When Sc2Ta in C2/m is calculated with DFT-r2SCAN, the states at the Fermi level is 0.81 per eV per atom.

When the Hf-Ti-Ni compound Hf2TiNi9 in P4/mmm, No. 123 is calculated with DFT-r2SCAN, the states at the Fermi level is 0.16 per eV per atom.

We ran DFT-r2SCAN on MgTa6C3S6 in C2/m and found that its states at the Fermi level is 0.23 per eV per atom.

When the Zr-Cu compound Zr3Cu in Imm2, No. 44 is calculated with DFT-r2SCAN, the states at the Fermi level is 0.83 per eV per atom.

When the Ti-Rh-In compound TiRh6In5 in Cmmm, No. 65 is calculated with DFT-r2SCAN, the states at the Fermi level is 0.33 per eV per atom.

When scandium bismuth telluride (Sc5Bi4Te) in I4/m, No. 87 is calculated with r²SCAN+rVV10, the states at the Fermi level is 0.29 per eV per atom.

When barium bismuth selenide (Ba4BiSe2) in I41/amd, No. 141 is calculated with r²SCAN+rVV10, the states at the Fermi level is 0.42 per eV per atom.

We ran DFT-r2SCAN on Mg3In13 in Amm2 and found that its states at the Fermi level is 0.39 per eV per atom.

When AsLa2Se in R-3m, No. 166 is calculated with r²SCAN+rVV10, the states at the Fermi level is 0.39 per eV per atom.

When yttrium titanium silicide (Y2Ti3Si4) in P21/c, No. 14 is calculated with DFT-r2SCAN, the states at the Fermi level is 0.65 per eV per atom.

We ran DFT-r2SCAN on Ta2Zn3Al3 in Pmmm and found that its states at the Fermi level is 0.31 per eV per atom.

We ran r²SCAN+rVV10 on BaLa4Sb5 in Immm and found that its states at the Fermi level is 0.56 per eV per atom.

When Ti12PtAl3 in P4/mmm is calculated with DFT-r2SCAN, the states at the Fermi level is 1.04 per eV per atom.

When barium gold gallium germanide (Ba2Au4Ga3Ge) in P-4m2, No. 115 is calculated with DFT-r2SCAN, the states at the Fermi level is 0.55 per eV per atom.

When V2Mn21C6 in P1 is calculated with DFT-r2SCAN, the states at the Fermi level is 0.49 per eV per atom.

When the Fe-Ni-Zn compound Fe5Ni6Zn in Immm, No. 71 is calculated with DFT-r2SCAN, the states at the Fermi level is 0.57 per eV per atom.

When the Ba-Sr-Sn compound BaSrSn2 in Amm2, No. 38 is calculated with DFT-r2SCAN, the states at the Fermi level is 0.30 per eV per atom.

When Ba2Ir3PtSb4 in P-4m2 is calculated with DFT-r2SCAN, the states at the Fermi level is 0.51 per eV per atom.

We ran DFT-r2SCAN on the Y-Fe-Ga compound Y3Fe7Ga2 in R-3m, No. 166 and found that its states at the Fermi level is 0.59 per eV per atom.

When LaMn2As2 in I4/mmm is calculated with DFT-r2SCAN, the states at the Fermi level is 0.41 per eV per atom.

We ran DFT-r2SCAN on the Sc-Ni-Al compound ScNiAl4 in Pmma, No. 51 and found that its states at the Fermi level is 0.57 per eV per atom.

When P3SSc8Se4 in R-3m, No. 166 is calculated with DFT-r2SCAN, the states at the Fermi level is 0.39 per eV per atom.

When the Ba-Sr-Pt-Au compound BaSrPtAu in P3m1, No. 156 is calculated with DFT-r2SCAN, the states at the Fermi level is 0.41 per eV per atom.

When ScMgCu4Zn2 in P4/mmm is calculated with DFT-r2SCAN, the states at the Fermi level is 0.38 per eV per atom.

When the Co-Be compound CoBe3 in I4/mmm, No. 139 is calculated with DFT-r2SCAN, the states at the Fermi level is 0.095 per eV per atom.

We ran DFT-r2SCAN on niobium vanadium boride (Nb4VB6) in Cmmm, No. 65 and found that its states at the Fermi level is 0.32 per eV per atom.

When thallium manganese neptunium telluride (Tl2MnNpTe4) in P2/m, No. 10 is calculated with r²SCAN+rVV10, the states at the Fermi level is 0.15 per eV per atom.

When ruthenium selenide (RuSe) in P4/nmm, No. 129 is calculated with r²SCAN+rVV10, the states at the Fermi level is 0.39 per eV per atom.

When iridium sulfide (Ir3S8) in R-3, No. 148 is calculated with DFT-r2SCAN, the states at the Fermi level is 0.052 per eV per atom.

When Er4Sb3 in I-43d is calculated with r²SCAN+rVV10, the states at the Fermi level is 0.88 per eV per atom.

When Ir2FeGa in I4/mmm is calculated with DFT-r2SCAN, the states at the Fermi level is 0.43 per eV per atom.

When scandium platinum tin silicide (Sc2Pt4SnSi) in Amm2, No. 38 is calculated with DFT-r2SCAN, the states at the Fermi level is 0.26 per eV per atom.